Simulation summary

Rb2AuBr in Cmcm by CAM-B3LYP (remark: without LO-TO splitting) -> maximum zone-center phonon frequency (no LO-TO splitting) 100 cm^-1
CsRbSr2Bi2 in P4mm by r2SCAN meta-GGA (remark: without LO-TO splitting) -> maximum zone-center phonon frequency (no LO-TO splitting) 129 cm^-1
W2MoGeC4 in P3m1, -1% biaxial strain in the (11-20) plane by PET-OMat-S (machine-learned potential) (remark: without LO-TO splitting) -> maximum zone-center phonon frequency (no LO-TO splitting) 716 cm^-1
Cd2HgZnSe4 in Cm, +0.8% biaxial strain in the (001) plane by r2SCAN meta-GGA (remark: without LO-TO splitting) -> maximum zone-center phonon frequency (no LO-TO splitting) 202 cm^-1
Y2AlInBr8 in P-1 by r2SCAN+rVV10 (remark: without LO-TO splitting) -> maximum zone-center phonon frequency (no LO-TO splitting) 214 cm^-1
CaNi4O8 in R-3m, -1.5% uniaxial strain along [0001] by PET-OMat-S (machine-learned potential) (remark: without LO-TO splitting) -> maximum zone-center phonon frequency (no LO-TO splitting) 621 cm^-1
corundum-type Mn2O3 by PET-OMat-S (machine-learned potential) (remark: without LO-TO splitting) -> maximum zone-center phonon frequency (no LO-TO splitting) 516 cm^-1
Mg2CdZnO4 in P-4m2 by DFT (PBEsol) (remark: without LO-TO splitting) -> maximum zone-center phonon frequency (no LO-TO splitting) 606 cm^-1